| Compound | Space group | Method | Remark | Result | experiment |
|---|---|---|---|---|---|
| monoclinic ordered Mg₀.₅Hg₀.₅S | Cm | r2SCAN | - | conduction-band effective mass along the [101] axis 0.11 m_0; conduction-band effective mass along the [101̄] axis 0.33 m_0; electron mass parallel to the b-axis 0.45 m_0 | - |
| Sc3Pt2Si3 | Cmcm | r2SCAN | - | Drude plasma energy ħΩ_p 2.75 eV; v_F,rms 4.09 ×10⁵ m/s; electrical resistivity times electron MFP 28.3 ×10⁻¹⁶ Ω m²; lowest Drude plasma frequency 2.05 eV; maximum Drude plasma frequency 3.24 eV; ρ × λ (best axis) 23.3 ×10⁻¹⁶ Ω m² | - |
| orthorhombic KNd₂CuS₄ | Cmcm | r2SCAN | - | Cu quadrupolar coupling constant C_Q (absolute value) 10.6 MHz; highest ν_NQR(Cu) 5.95 MHz | - |
| tetragonal Pd(BF₄)F | P4/n | r2SCAN | - | mean-field critical temperature 595 K; Weiss constant θ -594 K; magnon bandwidth W 154 meV; maximum magnon velocity 96 km/s; lowest spin-wave speed c_min 14 km/s | - |
| tetragonal Sr₂CuO₂Cl₂ | I4/mmm | r2SCAN+U | - | highest spin moment in any atom-centred sphere 0.58 Bohr magnetons | ordered moment 0.34 μB (K2NiF4 type, single crystal, for Cu, 10 K, neutron diffraction) |
| triclinic Li₂FeTeO₆ | P1 | r2SCAN+U | - | number of electrons in occupied 3d states per Fe atom 5.6; occupied Fe 3d band center relative to the valence band maximum -5.52 eV; number of electrons in occupied 5s states per Te atom 0.7; occupied Te 5s band center relative to the valence band maximum -9.56 eV; number of electrons in occupied 5p states per Te atom 1.2; occupied Te 5p band center relative to the valence band maximum -5.42 eV | - |
| monoclinic Ag₂HgSnTe₃S | Cm | r2SCAN+rVV10 | - | elastic stiffness constant C44 17.1 GPa; elastic stiffness constant C55 19.7 GPa; elastic stiffness constant C66 7.4 GPa; elastic stiffness constant C15 -2.4 GPa; elastic stiffness constant C25 -1.2 GPa; elastic stiffness constant C35 -2.2 GPa | - |
| orthorhombic VPd₅Cu₄ | Pmma | r2SCAN | elastically unstable | elastic stiffness constant C44 86.5 GPa; elastic stiffness constant C55 -16.2 GPa; elastic stiffness constant C66 85.2 GPa | - |
| monoclinic Ta₂VMo₆ | C2/m | r2SCAN | - | computed E_g 0.0 eV | - |
| tetragonal Ca₅Pt₃ | I4/mcm | r2SCAN | - | cell volume per atom 25 Å^3/atom | - |
| BiPdS | P213 | r2SCAN | - | bulk elastic modulus 91 GPa | - |
| Li4FePdO6 | C2 | r2SCAN+U | - | enthalpy of formation -1.7 eV/atom | - |
| monoclinic AcTiTaO₆ | C2 | HSE06 | - | computed E_g 5.2 eV | - |
| trigonal Ba₃CaSb₂O₉ | P3̄m1 | r2SCAN | - | bulk elastic modulus 127 GPa | - |
| orthorhombic ordered Sc₇Hf₀.₅Ti₀.₅ | Amm2 | r2SCAN | - | closest Sc–Ti contact distance 3.13 angstrom; closest Sc–Hf contact distance 3.14 angstrom; d_NN(Sc–Sc) 3.15 angstrom | - |
| triclinic SrZnCr(PO₄)₂ | P1̄ | HSE06 | - | computed direct band gap 3.69 eV | - |